DFT results

BEEF-vdW predicts that a (010) slab of Hf₃TaNb₂C₆ in C2/m (9.6-Å-thick slab) has a workfunction of 3.87 eV.